Simulation summary

Compound	Symmetry	Case	Theory	Surface energy [J/m2]
RbKCdO2	I4mm	(100) surface, 8.0 Å film	DFT-HSE06	0.28